First-principles data

Formula	Symmetry	System	Method	Result
Zr4GaSi	-	(101) film, thickness ≈ 8 Å, indices referred to the ordered cell, Al substituted for the outermost Ga	DFT-r2SCAN	density of states within about 0.2 eV of the Fermi level 0.856 states/eV per atom
Sc2AgGa2	No. 127	-	vdW-DF3-opt2	density of states within about 0.2 eV of the Fermi level 0.674 states/eV per atom
NbMo4Cr	No. 123	(101) facet, film thickness 11.8 Å	DFT-r2SCAN	density of states within about 0.2 eV of the Fermi level 0.748 states/eV per atom
ScTiIr	Pnma	(010) surface, 8.6 Å film	DFT-HSE06	density of states within about 0.2 eV of the Fermi level 0.699 states/eV per atom
Nb5Sn	No. 65	(100) facet, film thickness 9.2 Å	DFT-r2SCAN	density of states within about 0.2 eV of the Fermi level 0.898 states/eV per atom
W4Pt5Cu	No. 123	(101) facet, film thickness 10.8 Å	DFT (LDA)	density of states within about 0.2 eV of the Fermi level 0.759 states/eV per atom
Zr6AlAs2	No. 189	(10-10) facet, film thickness 19.0 Å	DFT-PBEsol	density of states within about 0.2 eV of the Fermi level 0.784 states/eV per atom
Ni8Al	No. 139	(001) facet, film thickness 7.0 Å	optPBE-vdW	density of states within about 0.2 eV of the Fermi level 1.550 states/eV per atom; spin polarisation near the Fermi level -65.43 %; largest spin moment on one atom 0.511 μB